Calculated properties

Calculations on a neutral P vacancy in LaIrSiP (space group P4/nmm) (32-atom cell, from the pure elements) with vdW-DF2 (remark: doubtful: it includes the strain energy of another functional's geometry) yield an E_form of 1.51 eV.
Calculations on a neutral Zn-on-Cd antisite defect (site 3 of 3) in monoclinic Cd₃Zn₃S₄Te₂ (space group Cm) (36-atom cell, μ_i = μ_i(pure element)) with WC (remark: doubtful: it includes the strain energy of another functional's geometry) yield an E_form of -0.07 eV.
Calculations on a neutral Al-on-Mg antisite in MgAl2Se4 (space group I-4) (56-atom cell, from the pure elements) with DFT (r2SCAN) (remark: doubtful) yield an E_form of 2.82 eV.
Calculations on a neutral vacancy on the Si sublattice (site 1 of 3) in hexagonal SiGe (space group P6₃mc) (36-atom cell, Ge-rich growth conditions) with MACE-MPA-0 (machine-learned potential) yield an E_form of 2.05 eV.
With DFT (r2SCAN), we obtain for a neutral Te-on-Se antisite defect (site 5 of 5) in monoclinic Cd₄Hg₂Se₅Te (space group Cm) (36-atom cell, μ_i = μ_i(pure element)) an E_form of 0.38 eV.
Calculations on a neutral Na interstitial in Na2SnF6 (space group P42/mnm) (36-atom cell, from the pure elements) with DFT (PBEsol) yield an E_form of -0.26 eV.
With MS-PBEl, we obtain for a neutral vacancy on the Sb sublattice in monoclinic Sc₄SbS₂ (space group P2₁/m) (28-atom cell, μ_i = μ_i(pure element)) (remark: doubtful: it includes the strain energy of another functional's geometry) an E_form of 3.10 eV.
Calculations on a neutral vacancy on the N sublattice (site 2 of 3) in monoclinic In₈N₃P₂As₃ (space group Pm) (32-atom cell, μ_i = μ_i(pure element)) with PBEsol+D3 (remark: doubtful: it includes the strain energy of another functional's geometry) yield an E_form of 0.77 eV.
With PET-OMAD-S (machine-learned potential), we obtain for a neutral vacancy on the W sublattice (6-fold site) in triclinic Ta₂W₂S₇Te (space group P1) (24-atom cell, μ_i = μ_i(pure element)) (remark: doubtful: it includes the strain energy of another functional's geometry) an E_form of 5.35 eV.
With r2SCAN-L, we obtain for a neutral vacancy on the Pd sublattice in tetragonal Ta₃Pd₂ (space group I4/mmm) (25-atom cell, Pd-rich growth conditions) (remark: doubtful: it includes the strain energy of another functional's geometry) an E_form of 2.02 eV.
With MACE-MPA-0 (machine-learned potential), we obtain for a neutral vacancy on the Ir sublattice in monoclinic IrPt₃Ge₄ (space group Pm) (32-atom cell, μ_i = μ_i(pure element)) an E_form of 0.87 eV.
Calculations on a neutral Nb-on-Ag antisite (site 2 of 3) in Ag6TaNbS8 (space group P-4m2) (32-atom cell, from the pure elements) with DFT (PBEsol) yield an E_form of 0.47 eV.
With vdW-DF2, we obtain for a neutral Mg-on-Zn antisite defect in trigonal Mg₇Zn (space group P3m1) (72-atom cell, Mg-rich growth conditions) (remark: doubtful: it includes the strain energy of another functional's geometry) an E_form of 0.09 eV.
With rev-vdW-DF2, we obtain for a neutral vacancy on the S sublattice (site 1 of 7) in monoclinic Nb₂Mo₂S₇Se (space group Pm) (24-atom cell, μ_i = μ_i(pure element)) (remark: doubtful: it includes the strain energy of another functional's geometry) an E_form of 3.22 eV.
With hybrid DFT (HSE06), we obtain for a neutral Al-on-Ru antisite defect in tetragonal RuPt₄Cu₂Al (space group P4/mmm) (32-atom cell, μ_i = μ_i(pure element)) (remark: doubtful: it includes the strain energy of another functional's geometry) an E_form of -3.50 eV.
Calculations on a neutral Pb-on-Tl antisite defect in monoclinic Tl₂PbHfS₄ (space group C2/c) (32-atom cell, μ_i = μ_i(pure element)) with r2SCAN+rVV10 yield an E_form of 1.07 eV.